Computed values

According to r2SCAN+rVV10, a free-standing (111) slab of polar orthorhombic (Pca21) Hf₀.₅Zr₀.₅O₂ with 2 cation layers (P ∥ c, alternating Hf/Zr planes, unpassivated) (remark: the same calculation in HSE06 missed its lab check; the k-mesh can miss a band edge) has an ionisation energy (from the bulk band edge, polarization's positive face) of 6.86 eV and an ionisation energy (from the bulk band edge, polarization's negative face) of 7.61 eV.
At the HSE06 on r2SCAN+rVV10 geometries level, a free-standing (100) film of 8 cation layers cut from non-polar orthorhombic (Pbcn) HfO2 (indexed on a 4.9 × 5.7 × 5.2 Å cell, bare) (remark: not checked against measurements; the k-mesh can miss a band edge) shows an ionisation energy (mean of both faces) of 8.45 eV, an electron affinity (mean of both faces) of 2.91 eV and a theoretical band gap (counting any surface states) of 5.54 eV.
At the r2SCAN+rVV10 level, a free-standing (001) film of 4 cation layers cut from polar orthorhombic (Pca21) ZrO2 (polar axis c, with 1 × (F⁻ added on the positive face and O replaced by F on the negative face) per 27 Å² cell) (remark: the same calculation in HSE06 missed its lab check; the k-mesh can miss a band edge) shows an ionisation energy (from the bulk band edge, polarization's positive face) of 6.78 eV and an ionisation energy (from the bulk band edge, polarization's negative face) of 7.90 eV.